Calculated properties

1. In-Zn-O in the amorphous phase (In:Zn at. ratio 1:5), Zn atom (neighbours O at 1.87, 1.92, 2.11 and 2.17 Å; nearest metal Zn at 3.07 Å; 2.75 Å from the defect) at interstitial H (charge +1; as a hydroxyl; nearest metals Zn at 2.3 Å, Zn at 2.4 Å, Zn at 2.8 Å, Zn at 2.8 Å and Zn at 2.8 Å): r²SCAN ΔSCF (remark: not checked against measurements; a learned potential made the glass; without the cell's charged background, about 0.2 eV higher per unit of positive charge) core-level Zn 2p binding-energy shift (relative to its element's mean in the defect-free film) 0.47 eV
2. amorphous In-Ga-Zn oxide (In:Ga:Zn = 3:1:1), Zn atom (neighbours O at 1.90, 1.91 and 1.94 Å; nearest metal In at 2.97 Å; 3.68 Å from the defect) at interstitial H (charge +1; as a hydroxyl; nearest metals Ga at 2.4 Å, In at 2.6 Å, In at 2.7 Å, Zn at 2.8 Å and In at 3.0 Å): HSE06 ΔSCF on r²SCAN geometries (remark: not checked against measurements; a learned potential made the glass; without the cell's charged background, about 0.2 eV higher per unit of positive charge) core-level Zn 2p binding-energy shift (relative to its element's mean in the defect-free film) 0.52 eV